Computed values

RPBE//r²SCAN+rVV10 gives the reaction Al* + 3 F* + iPrOH(g) → AlF2(OiPr)(g) + HF(g) at the added Al atom (originally bonded to 5 F) on α-AlF3(01-12) with one extra AlF3 formula unit (1.92 nm² surface cell) (remark: r2SCAN+rVV10 missed its lab check on which materials etch) an overall reaction energy, normalized per atom removed of 2.35 eV.